First-principles data

With HISS, we obtain for a (100) slab of CdRb2F2Cl2 (I4/mmm) (9.1 Å thick film) a calculated minimum vertical band gap of 6.021 eV.
Calculations on a (100) slab of HgCd2Se2Te (Imm2) (11.0 Å thick film) with hybrid DFT (HSE06) yield an E_vac − E_CBM of 4.22 eV.
With PET-OMat-S (machine-learned potential), we obtain for SrNiAl2 (R3m) a bulk modulus of 55 GPa.
With DFT (r2SCAN), we obtain for ZnMgSr (P4/nmm) a density of states N(E) averaged over approximately EF ± 0.2 eV of 0.651 states/eV per atom.
With DFT (LDA), we obtain for a (110) slab of AgPd2Hf (P4/mmm) (9.6 Å thick film) (remark: doubtful: it includes the strain energy of another functional's geometry) a surface energy of 1.79 J/m².
Calculations on a neutral interstitial Xe atom in Cu2Li2TeO6 (C2/m) (33-site supercell) with optPBE-vdW yield a cell spin magnetic moment of 0.000 Bohr magnetons and a maximum local spin moment of 0.532 Bohr magnetons.
With MACE-MPA-0 (machine-learned potential), we obtain for HfRhPtIn (I-4m2) a cell volume per atom of 17.3 A^3/atom.
With AM05, we obtain for a neutral vacant Se site (site 3 of 6) in ordered Sn0.5Ge0.5Se (P3m1) (pure-element reservoirs, 36-atom supercell) (remark: doubtful: it includes the strain energy of another functional's geometry) a formation energy of 2.19 eV.
Calculations on Ag5Pt (P-62m) with DFT (LDA) (remark: doubtful: it includes the strain energy of another functional's geometry) yield an enthalpy of formation of 0.05 eV per atom.
Calculations on a (110)-cut slab of NbTiO4 (~7 Å thick ({100} of the parent tetragonal lattice), outermost O replaced by Se) with DFT-PBEsol yield a work function of 5.25 eV.
With HISS, we obtain for iron(II,III) oxide (Fe3O4) (Amm2) a maximum local spin moment of 4.041 Bohr magnetons. When Fe3O4 (Fd-3m) is measured, the ordered moment is 3.82 μB (for Fe, A site, polarized neutron diffraction).
Calculations on Ag substituting for Mg in CaMgGa2 (P4/mmm) (1 in 8) with vdW-DF-cx yield a density of states N(E) averaged over approximately EF ± 0.4 eV of 0.336 states/eV per atom.
Calculations on a neutral Se-on-Co antisite defect (4-fold site) in Co5Se8 (I-4m2) (26-atom host supercell, Se-rich regime) with r²SCAN+rVV10 yield a formation energy of 1.28 eV.
Calculations on Rh5GaS8 (I-4m2) with hybrid DFT (HSE06) (remark: doubtful: the run may have ended in a false, metastable or unconverged electronic or spin state) yield a density of states N(E) averaged over approximately EF ± 0.4 eV of 0.477 states/eV per atom.
With DFT-PBEsol, we obtain for a (100) slab of GaCd2AgS4 (I-42m) (11.5 Å thick film) an ionization potential (IP) of 6.29 eV.
Calculations on the (110) surface of RuOsTe4 (P2/m) (9.6 Å film) with HISS+SOC yield a calculated minimum vertical band gap of 1.248 eV.